{"formula": "amorphous Ga-Zn oxide (Ga:Zn = 1:1)", "case": "Ga atom (bonded to 4 O; 3.57 Å from the defect) at interstitial H (charge -1; as H on metal; nearest metals Ga at 1.5 Å, Zn at 2.8 Å, Zn at 2.9 Å, Ga at 3.1 Å and Ga at 3.2 Å)", "xc": "HSE06 on r2SCAN geometries", "remark": "such values missed their lab check; a learned potential made the glass; usually not the lowest form at this charge", "quadrupole coupling C_Q of ⁷¹Ga [MHz]": 28.8}
{"formula": "amorphous In-Ga oxide (In:Ga = 1:1)", "case": "Ga atom (bonded to 4 O; 3.81 Å from the defect) at an O vacancy (charge 0; the missing O was bonded to 2 In and 1 Ga; nearest metals Ga at 1.6 Å, In at 2.0 Å, In at 2.3 Å, In at 3.6 Å and In at 3.7 Å)", "xc": "r2SCAN meta-GGA", "remark": "such values missed their lab check; a learned potential made the glass; the sign means little, as η is near 1", "quadrupole coupling C_Q of ⁷¹Ga [MHz]": -18.4, "field-gradient asymmetry η": 0.90}
{"formula": "a-GaZnO (Ga:Zn = 1:2)", "case": "Ga atom (bonded to 4 O; 3.08 Å from the defect) at an O vacancy holding two H (charge 0; as two H on metals; the missing O was bonded to 1 Ga and 3 Zn; nearest metals Zn at 2.0 Å, Ga at 2.2 Å, Zn at 2.3 Å, Zn at 2.3 Å and Ga at 3.3 Å)", "xc": "LAK on r2SCAN geometries", "remark": "such values missed their lab check; a learned potential made the glass; the sign means little, as η is near 1", "quadrupole coupling C_Q of ⁷¹Ga [MHz]": -8.5}
{"formula": "a-InGaO (In:Ga = 2:1)", "case": "Ga atom (bonded to 5 O; 3.13 Å from the defect) at interstitial H (charge +1; as a hydroxyl; nearest metals In at 2.4 Å, In at 2.4 Å, In at 3.0 Å, Ga at 3.1 Å and Ga at 3.1 Å)", "xc": "HSE06 on r2SCAN geometries", "remark": "such values missed their lab check; a learned potential made the glass", "quadrupole coupling C_Q of ⁷¹Ga [MHz]": -18.5}
{"formula": "Ga2O3 in the amorphous state", "case": "Ga atom (bonded to 4 O; 3.44 Å from the defect) at an O vacancy holding one H (charge -1; as H on metal; the missing O was bonded to 3 Ga; nearest metals Ga at 1.5 Å, Ga at 1.8 Å, Ga at 2.2 Å, Ga at 3.3 Å and Ga at 3.4 Å)", "xc": "LAK on r2SCAN geometries", "remark": "such values missed their lab check; a learned potential made the glass; metals trap two of the electrons; the sign means little, as η is near 1", "quadrupole coupling C_Q of ⁷¹Ga [MHz]": -18.5}
{"formula": "a-GaZnO (Ga:Zn = 2:1)", "case": "Ga atom (bonded to 4 O; 3.99 Å from the defect) at an O vacancy holding one H (charge +1; as H on metal; the missing O was bonded to 3 Ga; nearest metals Ga at 1.6 Å, Ga at 2.2 Å, Ga at 2.7 Å, Zn at 3.2 Å and Ga at 3.5 Å)", "xc": "LAK on r2SCAN geometries", "remark": "such values missed their lab check; a learned potential made the glass", "quadrupole coupling C_Q of ⁷¹Ga [MHz]": 23.6}
{"formula": "a-InGaO (In:Ga = 1:2)", "case": "Ga atom (neighbours O at 1.92, 1.94, 2.00 and 2.01 Å; H at 1.56 Å; nearest metal Ga at 2.89 Å; 1.56 Å from the defect) at interstitial H (charge -1; as H on metal; nearest metals Ga at 1.6 Å, In at 2.5 Å, Ga at 2.7 Å, Ga at 2.8 Å and In at 3.5 Å)", "xc": "r2SCAN meta-GGA", "remark": "such values missed their lab check; a learned potential made the glass; usually not the lowest form at this charge; includes a lasting rearrangement of the glass", "quadrupole coupling C_Q of ⁷¹Ga [MHz]": -13.2, "field-gradient asymmetry η": 0.60}
{"formula": "InGaZnO4 in the amorphous state", "case": "Ga atom (bonded to 4 O; 3.62 Å from the defect) at an O vacancy holding one H (charge -1; as H on metal; the missing O was bonded to 3 In and 1 Zn; nearest metals In at 1.7 Å, Zn at 1.7 Å, In at 2.1 Å, In at 2.5 Å and Ga at 3.6 Å)", "xc": "LAK on r2SCAN geometries", "remark": "such values missed their lab check; a learned potential made the glass; it may ionize in a larger cell; metals trap two of the electrons, and in HSE06 such forms are almost never as stable as charge +1", "quadrupole coupling C_Q of ⁷¹Ga [MHz]": -13.8}